With DFT (r2SCAN), we obtain for the Ag-Al compound Ag5Al6 (Immm, no. 71) (external pressure of 3 GPa) a mean atomic volume of 16.4 Å³ per atom.